Computed values

H-terminated Si$_{0.5}$Ge$_{0.5}$(100)-(2×1) surface with one H per dimer atom, etch step (*Si)2(*SiH)GeF + HF(g) + H2O(g) → (*Si)(*SiH)GeF2 + *SiH + H2O(g) (HF breaking the Ge-Si back bond, with H2O as the proton's relay), Ge site with initial d(Ge–F) = 1.76 Å and d(Ge–Si) = 2.40, 2.41, 2.45 Å, 1.22 nm² supercell | transition-state theory on r2SCAN+rVV10 (remark: this method missed its lab check on barriers; one random arrangement of the alloy; other bonds change too) | log10 of the rate constant of crossing the barrier in s⁻¹ (from the adsorbed state, 25 °C): -15.5 | log10 of the rate constant of crossing the barrier in s⁻¹ (from the adsorbed state, 250 °C): -3.9 | log10 of the rate constant of crossing the barrier in s⁻¹ (from the adsorbed state, 600 °C): 2.3
interstitial O$_2$ in amorphous InGaZnO_x (In:Ga:Zn = 4:1:1), site next to a void, relaxing at q = 0 to triplet O$_2$ with no O–metal bonds, Fermi level at the CBM, referenced to gas-phase O$_2$ | r2SCAN (remark: a learned potential made the glass; not checked against measurements, and a related check on crystals missed; without dispersion; one site in one model) | formation energy (charge 0): 0.21 eV | formation energy (charge -1): -0.12 eV
CH$_2$C* dissociation to CHC* + H* on the RhAl(110) surface exposing both Al and Rh | RPBE//rev-vdW-DF2 (remark: not checked against measurements) | reaction energy (each species adsorbed separately): 0.03 eV
amorphous In-Ga-Zn oxide (In:Ga:Zn = 3:1:2), hydroxyl's H at interstitial H (charge -1; with two electrons trapped on metals) | r2SCAN (remark: such values missed their lab check, which had only other elements; a learned potential made the glass; most sites may ionize in a larger cell; some sites aren't minima in HSE06; some sites include a lasting rearrangement of the glass; most sites are probably less stable than at charge +1) | size of the quadrupole coupling C_Q of ²H (mean over 20 sites): 0.251 MHz | size of the quadrupole coupling C_Q of ²H (lowest of 20 sites): 0.144 MHz | size of the quadrupole coupling C_Q of ²H (highest of 20 sites): 0.294 MHz | scatter (1σ) of the size of the quadrupole coupling C_Q of ²H (over 20 sites): 0.033 MHz | size of the quadrupole coupling C_Q of ²H (mean over the 6 sites where its O is bonded to 2 In and 1 Zn): 0.263 MHz | size of the quadrupole coupling C_Q of ²H (mean over the 3 sites where its O is bonded to 1 In and 1 Ga): 0.275 MHz
trimolybdenum silicide (Mo$_3$Si) (Pm-3n, No. 223), Si_Mo-V_Mo pair | PBEsol (remark: the same calculation in r2SCAN missed its lab check on diffusion in compounds) | effective formation energy (stoichiometric crystal at 300 °C): 3.81 eV
gaseous InMe2(OSiH3), name: dimethyl(siloxo)indium | ωB97M-V//ωB97X-D3(BJ) | change in the cation's energy on relaxing from the neutral's geometry: -0.87 eV
low-density non-crystalline InGaZnO$_4$ (mass density 5.53 g/cm³), Zn atom (bonded to 4 O; 2.72 Å from the defect) at interstitial H (charge -1; as H on metal; nearest metals Zn at 1.8 Å, In at 1.9 Å, Ga at 2.6 Å, Zn at 2.7 Å and Ga at 3.4 Å) | LAK on r2SCAN geometries (remark: such values missed their lab check; a learned potential made the glass; usually not the lowest form at this charge) | quadrupole coupling C_Q of ⁶⁷Zn: -12.4 MHz
diamond cubic Si (Fd-3m), Al on Si's site next to interstitial Li, in its lowest form at each charge | DD-r2SCAN | lowest principal value of the elastic dipole (positive if it expands the crystal) (charge 0): 6.0 eV | middle principal value of the elastic dipole (positive if it expands the crystal) (charge 0): 6.0 eV | highest principal value of the elastic dipole (positive if it expands the crystal) (charge 0): 7.8 eV
diffusion of the Co self-interstitial along the Σ9 (221)[1-10] symmetric tilt grain boundary in fluorite CoSi2 | RPBE (remark: not checked against measurements) | segregation energy from the same defect in bulk CoSi2 (negative if bound): -0.05 eV
tetragonal SnO$_2$ (P42/mnm) with 6.25% of the Sn atoms replaced by Ge (1.7×10²¹ cm⁻³), periodic dopants in charge state q = 0, undoped lattice parameters from r2SCAN, w/o SOC | LAK on r2SCAN geometries (remark: the same calculation in HSE06 missed its lab check) | calculated change in the band gap on doping (between the host-like band edges): -0.213 eV
bare alpha-Al$_2$O$_3$ (0001), surface O atom (bonded to 3 Al, and to Al of the adsorbate; 0.1 Å below the adsorbate-free surface's top heavy atom; one of 3 alike) beside intact adsorbed AlMe2Cl, adsorbed at an areal density of 0.73/nm² | r2SCAN+rVV10 | shortest bond length O-Al: 1.80 Å | longest bond length O-Al: 2.05 Å | bond length O-Al (to the adsorbate): 1.94 Å
amorphous SiO$_2$ with 4.1 OH per 100 Å² of surface, reaction O-H* + HfCp2Me2 → O-Hf(C5H5)2Me* + CH4 (HfCp2Me2 = bis(cyclopentadienyl)dimethylhafnium) at a full inhibitor layer of trimethoxy(propyl)silane (bound by Si(nPr)(OMe)3 + H* → SiC5H13O2* + CH4O; 2.8 per nm²), less one molecule per cell,, in-plane cell area 1.45 nm², pressure of the gas 10 Pa | transition-state theory on r2SCAN+rVV10 (remark: not checked against measurements; one patch of a glass that a learned potential made; the slab has a lower form; with estimated vibrations) | log10 of the rate constant of desorption of the gaseous product in s⁻¹ (250 °C): 10.4 | log10 of the reaction probability per collision (250 °C): -8.3
gold (Au) (Fm-3m, No. 225), zinc at a substitutional site (Zn$_\text{Au}$) | PBEsol + defect scattering theory (remark: spin-orbit coupling would change it) | residual resistivity in the dilute limit: 0.758 μΩ cm per at.%
α-tantalum metal, vacancy-tungsten pair (Va$_\text{Ta}$–W$_\text{Ta}$), ground-state configuration along the migration path | r2SCAN (remark: the same calculation in PBEsol missed its lab check) | relaxation volume: -10.5 Å³
Ge(C$_2$O$_4$)(OH)$_3$(H$_2$O)⁻ (aq), distorted octahedral, singlet, ligand bound by 2 carboxyl O; ligand, in any protonation state: oxalate | ωB97M-V/SMD//B3LYP-D4 with no outer waters | Wiberg bond order from Ge to the ligand's carboxyl O: 0.45 | lowest Wiberg bond order from Ge to hydroxide: 0.67 | highest Wiberg bond order from Ge to hydroxide: 0.68 | Wiberg bond order from Ge to water: 0.22
the aqueous cleavage of the Si-N bond of Si(OH)3-N(CH3)2 (a cluster model of SiCN) by OH⁻, 3 further explicit waters, etchant at 1 mol/L, an alternative to the lowest path found, direct path with no adduct | r2SCAN-D4/SMD//B3LYP-D4 (remark: this method missed its lab check; ωB97M-V's Si-N barriers are far below those from measured etch rates) | Gibbs energy barrier at 25 °C (largest rise from the reactants or any minimum reached first): 59.3 kJ/mol
product complex of the gas-phase protolysis Cu(Me-amd) + HCl → CuCl + HMe-amd, singlet; HMe-amd: N,N'-dimethylacetamidine, Me-amd: N,N'-dimethylacetamidinate | ωB97X-D3(BJ) | H-N distance (bond that the reaction forms): 1.00 Å | H-N Mayer bond order (bond that the reaction forms): 0.98
amorphous MgSiO3, reaction Mg-O + HF → Mg-F + H-O of one molecule with one Mg-O bond, at one 2.03 Å bond picked as typical, with the attacked Mg bonded to 5 O, and the leaving O to 1 Si and 2 Mg at angles of 121° and 124° to the bond | PBE0-D3(BJ) on r2SCAN+rVV10 geometries (remark: the same calculation in r2SCAN+rVV10 missed its lab check on reaction energies; a learned potential made the glass; other bonds change too; the search is unsure in glasses with a metal; the molecule falls apart with no barrier; the attacked bond doesn't fully break) | reaction energy (from the free gas and the empty glass, negative if favourable): -0.57 eV
Ce-doped antipolar orthorhombic Pbca HfO$_2$ with 37.5% of the cation sites occupied by Ce, zero stress, one Hf$_{20}$Ce$_{12}$O$_{64}$ special quasirandom structure (SQS) | HSE06 on r2SCAN+rVV10 geometries (remark: not checked against measurements) | calculated band gap (counting any defect levels): 3.71 eV
decomposition of SiH$_3$Br* to SiH$_3$* + Br* over silicon-terminated C54 TiSi$_2$(111) with additional preadsorbed silicon (17.6 atoms/nm²), in-plane cell area 1.36 nm² | harmonic transition-state theory on RPBE//rev-vdW-DF2 (remark: the surface itself rearranges; the layer rearranges into a lower form than its reference; the layer has a lower arrangement that the search missed; counts from the reactant's rearranged layer; the search may have missed a lower arrangement of the layer; the reactant is unbound in this method, so this means little) | log10 of the forward rate constant in s⁻¹ (200 °C): 5.7 | log10 of the forward rate constant in s⁻¹ (300 °C): 6.8 | log10 of the forward rate constant in s⁻¹ (400 °C): 7.5
wurtzite-type GaN with zinc substituted on 8.33% and zirconium on 8.33% of the cation sites, (0001)-oriented film at 0% biaxial strain, single Ga$_{40}$Zn$_4$Zr$_4$N$_{48}$ special quasirandom structure | PBEsol (remark: not checked against measurements) | longitudinal sound speed along c at open circuit: 7.37 km/s
ordered Hf$_{0.5}$Zr$_{0.5}$O$_2$ (Pc, No. 7), titanium replacing hafnium (Ti$_\text{Hf}$), polar orthorhombic phase, Hf and Zr in alternate (001) planes, charge -1, spin 1/2, about C1 symmetry, nucleus: Zr with 7 O at 2.05 to 2.25 Å, 3.42 Å from the atom with the most spin | HSE06 (remark: hardly checked against measurements for such a metal; the isotropic part is numerically unsure by about 3 MHz; the isotropic part lacks core polarization) | principal ⁹¹Zr hyperfine value (smallest in size): -4.22 MHz | principal ⁹¹Zr hyperfine value (middle in size): -4.73 MHz | principal ⁹¹Zr hyperfine value (largest in size): -5.01 MHz
AlMe3 adsorbed on hydroxylated anatase TiO2(001), with 4.7 terminal OH per nm², coverage 0.78 per nm², intact | RPBE-D3//r2SCAN+rVV10 (remark: not checked against measurements; the real surface's reconstruction is left out; counts from the monomer, though the vapour can be largely dimers; at best metastable, as a reacted form is lower in r2SCAN+rVV10) | adsorption energy (negative if bound): -1.17 eV
gas-phase reaction IrH(CO)4 → Ir(CO)4 + H | optB88-vdW//PBE0-D3(BJ) (remark: not checked against measurements) | reaction enthalpy at 298 K: 291.0 kJ/mol
aqueous [Ni(C6H4O2)(H2O)4], octahedral, triplet, ligand bound by 2 phenolic O; ligand, in any protonation state: catecholate | B3LYP-D4/C-PCM with 12 explicit outer waters | mean bond length from Ni to the ligand's phenolic O: 2.046 Å | mean bond length from Ni to water: 2.134 Å | number of hydrogen bonds donated to the outer waters: 8 | number of hydrogen bonds accepted from the outer waters: 8
beta-silicon nitride (P6$_3$/m, No. 176), zinc replacing silicon (Zn$_\text{Si}$), net magnetization 1 μB (q = +1), 2 μB (q = 0) | r2SCAN (remark: the spin is unsure; a lower electronic state was found; one charge would lose its carrier to a band; from an extrapolated curve; such values missed their lab check) | relaxation energy (charge +1, from the geometry of charge 0): 4.94 eV
the reaction Mo(NH3)Cl2* → Mo(HCl)(NH2)Cl* on Mo/N-terminated β-Mo2N(001) | rev-vdW-DF2 (remark: this method missed its lab check) | activation barrier from the adsorbed reactant: 1.64 eV
bixbyite In2O3 (Ia-3), Fe migration by the vacancy mechanism, path: the lowest for long-range travel, on In's site, paired with a vacancy of In, charge -3 | PBEsol (remark: a rival form or path lies close; the supercell may bias an open shell's anisotropy; not checked against measurements) | lowest principal value of the saddle's elastic dipole less the ground state's orientation average (positive if it expands the crystal): -7.2 eV | middle principal value of the saddle's elastic dipole less the ground state's orientation average (positive if it expands the crystal): 2.0 eV | highest principal value of the saddle's elastic dipole less the ground state's orientation average (positive if it expands the crystal): 4.1 eV
HfO2/SiO2 on Si(110), Si atom (bonded to 4 O at 1.61 to 1.63 Å; 2.4 Å into the amorphous SiO2 from the Si/SiO2 interface at the channel's lower face) in a stack | r2SCAN ΔSCF on HSE06 geometries (remark: atoms' shifts narrowly missed their lab check; one small model of the interface; the frozen core made Si's shifts 12% too large in test molecules; includes this model's interface dipole) | core-level Si 2p binding-energy shift (relative to the mean line inside the Si): 3.32 eV
amorphous oxide with a metal composition of In:Ga:Zn = 1:1:2, O atom (bonded to 2 In, 1 Ga and 1 Zn; 3.99 Å from the defect) at interstitial H (charge +1; as a hydroxyl; nearest metals Zn at 2.5 Å, Zn at 2.6 Å, Zn at 2.6 Å, Zn at 2.9 Å and Zn at 3.0 Å) | r2SCAN (remark: such values missed their lab check; a learned potential made the glass; includes a lasting rearrangement of the glass) | quadrupole coupling C_Q of ¹⁷O: 2.23 MHz | field-gradient asymmetry η: 0.20
Hf$_{0.5}$Zr$_{0.5}$O$_2$ in the polar orthorhombic Pca2_1 structure with Ca replacing 3.12% of the cations and O vacancies on 1.56% (compensating) and 3.12% (uncompensated) of the O sites, at zero stress, single quasirandom Zr$_{16}$Hf$_{15}$CaO$_{61}$ supercell without domain walls, tensor axes: 1 long axis, 3 along P (P = 0 in fluorite) | LDA (remark: not checked against measurements) | elastic constant C44: 82 GPa | elastic constant C55: 85 GPa | elastic constant C66: 118 GPa
pentatitanium trisilicide (Ti$_5$Si$_3$) (P6$_3$/mcm, No. 193), vacancy-mediated Si self-diffusion jump, jump distance 3.02 Å, fractional displacement (-0.22, 0, 0.5) | r2SCAN + a wind-force scattering model (remark: this method missed its lab check; may be far off, as the crystal has few carriers; not relaxed in its magnetic state; its sign is often wrong in transition metals) | electron-wind coefficient K, the wind's effective charge times the resistivity (negative if pushed along the electron flow) (current along the jump): -197 μΩ cm | electron-wind coefficient K, the wind's effective charge times the resistivity (negative if pushed along the electron flow) (current along c): -365 μΩ cm | electron-wind coefficient K, the wind's effective charge times the resistivity (negative if pushed along the electron flow) (current across c): 228 μΩ cm